Simulation summary

We ran DFT (PBEsol) on a slab cut parallel to the (10-10) plane of YNb2B6 (about 14 Å thick ({11-20} on the underlying hexagonal axes), with Cr for the outermost Nb) and found that its average nearest-neighbor distance ⟨dNN⟩ is 1.976 Å, its thickness between the outermost atoms is 12.49 Å and its nearest-neighbour distance from a substitution site to the rest of the slab is 2.270 Å. We ran HSE06 hybrid DFT on the (1 1 0) surface plane of monoclinic Sr2Mn2SnO8 in C2/m (5.2 Å film) and found that its average nearest-neighbor distance ⟨dNN⟩ is 1.912 Å, its slab thickness between the outermost nuclei is 3.679 Å and its shortest interatomic distance is 1.684 Å.